Crystal & Space group & Theory & Lowest optical phonon at the zone centre (negative if imaginary) [cm⁻¹] \\
\hline
AsC$_{2}$SbSc$_{4}$ & P$\bar{6}$m2, hexagonal & PET-MAD-S 1.6 (machine-learned potential) & 62.67 \\